Crystal, Case, Functional, Remark, Stable charge with the Fermi level at the VBM of amorphous InGaZnO4 [e], Stable charge with the Fermi level at the CBM of amorphous InGaZnO4 [e]
substitutional N on an O site with added F near the amorphous SiO2/amorphous InGaZnO4 interface, "z = 3.0 Å into amorphous InGaZnO4, with z = 0 at interface 1", HSE, one site in one model; shallow levels aren't counted; includes a wider rearrangement of the stack; its depth differs with its charge, 6, -2